Simulation summary

At the r2SCAN+rVV10 level, a (0001)-oriented surface of rhombohedral TaBSe (space group R-3m) shows a surface energy of 0.2 J/m². At the r2SCAN level, a (210)-oriented surface of monoclinic manganese gallium germanide (Mn2GaGe) (space group P21) shows a surface energy of 1.1 J/m². According to r2SCAN+rVV10, a (001)-oriented surface of tetragonal Hf-Nb-Sn compound HfNbSn (space group I4/mmm) has a surface energy of 1.4 J/m². According to r2SCAN, a (011)-oriented surface of orthorhombic potassium tantalum tungsten oxide (KTaWO6) (space group Ima2) has a surface energy of 0.7 J/m².